Calculated properties

PBEsol ΔSCF on r2SCAN+rVV10 geometries run on hydroxylated (010) surface of β-Ga2O3 with OH densities of 5.8 nm⁻² (terminal) and 5.8 nm⁻² (bridging), Mg atom (in C5H5Mg; bonded to 5 C, and to 3 O of the surface) of the adsorbed product of the step O-H* + MgCp2 → O-Mg(C5H5)* + CpH, adsorbate coverage of 0.73 per nm² (remark: its lab check passed, but had no case like this; its calibration, in a metal, may not carry over; the product may have lower forms) finished: core-level Mg 2p3/2 binding energy (from the vacuum level of the adsorbate-free surface, calibrated to one measured line) = 55.05 eV
r2SCAN meta-GGA run on amorphous indium zinc oxide with an atomic In:Zn ratio of 1:5, Zn atom (neighbours O at 1.87, 2.00 and 2.01 Å; nearest metal In at 2.86 Å; 2.04 Å from the defect) at an O vacancy with one H 3.3 Å away (charge 0; as H on metal; the missing O was bonded to 4 Zn; the metals nearest to the vacant site are In at 1.8 Å, Zn at 2.0 Å, Zn at 2.1 Å, In at 2.5 Å and Zn at 3.4 Å) (remark: not checked against measurements; a learned potential made the glass; it may ionize in a larger cell; the isotropic part lacks core polarization; this form is never the stable one in HSE06) finished: isotropic ⁶⁷Zn hyperfine coupling = 206 MHz, principal ⁶⁷Zn hyperfine value (smallest in size) = 197 MHz, principal ⁶⁷Zn hyperfine value (middle in size) = 197 MHz, principal ⁶⁷Zn hyperfine value (largest in size) = 223 MHz
transition-state theory on RPBE with PBEsol's prefactor run on isolated Ti adatom on Ru(10-10) (remark: the same calculation in r2SCAN+rVV10 missed its lab check on barriers; the program warned about an electronic state; the slab's magnetism may be an artefact; only a scale, as the barrier is under 3 kT) finished: rate per path of hopping in the easiest direction (250 °C) = 4.4e+11 s⁻¹, rate per path of hopping in the easiest direction (400 °C) = 7.1e+11 s⁻¹
HSE06 on r2SCAN geometries run on amorphous In-Ga-Zn oxide (In:Ga:Zn = 1:1:2), Zn atom (neighbours O at 1.87, 1.99, 2.02 and 2.03 Å; nearest metal Zn at 2.95 Å; 4.84 Å from the defect) at an O vacancy with one H 3.1 Å away (charge 0; as H on metal; the missing O was bonded to 2 Ga and 1 Zn; the metals nearest to the vacant site are In at 1.9 Å, Zn at 2.2 Å, Ga at 2.7 Å, In at 3.0 Å and Ga at 3.1 Å) (remark: a learned potential made the glass; it may ionize in a larger cell; this form is never the stable one in HSE06) finished: net s spin on the atom (in its PAW sphere) = 0.004 electrons, net p spin on the atom (in its PAW sphere) = 0.004 electrons, net d spin on the atom (in its PAW sphere) = 0.002 electrons
ωB97M-V//r2SCAN+rVV10 with a CCSD(T) cluster correction run on amorphous SiO2 with 4.1 OH per nm², etch step (*O)3Si(OH) + HF(g) → (*O)2SiF(OH) + *OH (HF breaking the Si-O back bond, with a neighbouring group of the surface as the proton's relay), at a site where one Si atom starts bonded to O at 1.60, O at 1.63, O at 1.64, O at 1.64 Å, 1.45 nm² cell (remark: not checked against measurements; one patch of a glass that a learned potential made; one site of one small amorphous model; the surface is metastable, as it has a lower form) finished: reaction energy (from the separated reactants to the product) = 0.12 eV
optB88-vdW//rev-vdW-DF2 run on surface reaction Ru(CO)5(a) → Ru(CO)4(a) + CO(a) on Al-terminated RuAl(100) with Ru preadsorbed at 22.3 atoms nm⁻², surface cell area 1.61 nm² (remark: the same calculation in rev-vdW-DF2 missed its lab check on clean surfaces' barriers; the program warned about an electronic state; an adsorbed state may be short-lived; it may split as it lands; the search may have missed a lower arrangement of the layer; no saddle was found on the path) finished: energy of the proposed path's top above the adsorbed reactant = 0.12 eV
r2SCAN+rVV10 run on NH2/NH-terminated β-Si3N4(0001) (6.0 NH2 nm⁻², 6.0 NH nm⁻²), band of the Hf-N stretch of NH bonded to Hf and N (mixed with the rock of NH2 bonded to Hf and Si; one mode per cell) at the reacting site after the step N-HfCl3* + N2H4 → N-HfCl2(NHNH2)* + HCl (earlier: HfCl4 binds at N-H and loses Cl as HCl), cell area 1.5 nm² (remark: not checked against measurements; the product may have lower forms; less sure, as it couples to atoms that were held) finished: infrared intensity (per cell, field normal to the surface) = 8.5 km/mol
r2SCAN+rVV10 run on TeO2 with an amorphous structure, reaction Te-O + HF → Te-F + H-O of one molecule with one Te-O bond, for one 2.13 Å Te–O bond chosen for its low-energy transition state, attacked Te coordinated by 4 O, leaving O by 2 Te, Te–O–Te angle 112° (remark: this method missed its lab check on reaction energies; a learned potential made the glass; the molecule splits at another bond first) finished: reaction energy (from the free gas and the empty glass, negative if favourable) = -0.79 eV
r2SCAN meta-GGA run on amorphous indium zinc oxide with an atomic In:Zn ratio of 1:2, O atom (bonded to 1 In and 3 Zn; 3.34 Å from the defect) at an O vacancy (charge 0; the missing O was bonded to 1 In and 3 Zn; nearest metals Zn at 1.5 Å, Zn at 1.7 Å, Zn at 1.8 Å, In at 2.8 Å and In at 2.9 Å) (remark: not checked against measurements; a learned potential made the glass; with the core hole its sign may differ) finished: initial-state O 1s binding-energy shift (relative to its element's mean in the defect-free film) = 0.26 eV, initial-state O 1s binding-energy shift (relative to the same atom without the defect) = -0.17 eV
transition-state theory on PBEsol with r2SCAN+rVV10's prefactor run on single Sb atom adsorbed at an A-type, square-microfaceted step of Ag(111) (remark: the same calculation in r2SCAN+rVV10 missed its lab check on barriers) finished: rate per path of hopping along the step's foot (25 °C) = 120000 s⁻¹, rate per path of hopping along the step's foot (100 °C) = 3.6e+06 s⁻¹, rate per path of hopping along the step's foot (250 °C) = 1.7e+08 s⁻¹, rate per path of hopping along the step's foot (400 °C) = 1.4e+09 s⁻¹
PBEsol with spin-orbit coupling run on α-In2Se3-prototype monolayer AlInSe2Te (top to bottom Se-In-Te-Al-Se), relaxed from a polar starting structure with the fourfold-coordinated metal at the bottom and the sixfold-coordinated one on top (remark: not checked against measurements; rough, as the gap is nearly or fully closed; the polar form is unstable; another form is lower than the polar one) finished: valence band maximum relative to the vacuum above (at 0.11 of the way from Γ to K) = -5.180 eV, conduction band minimum relative to the vacuum above (at 0.07 of the way from Γ to K) = -5.095 eV
r2SCAN+rVV10 run on pristine Cu2O(111) after adsorption of 14.5 HCl/nm², 1.24 nm² surface cell (remark: a rebuilt layer, which a real surface needn't reach) finished: mean Bader charge (added Cl bonded to 2 Cu) = -0.62 e, mean Cl-Cu bond length (added Cl bonded to 2 Cu) = 2.260 Å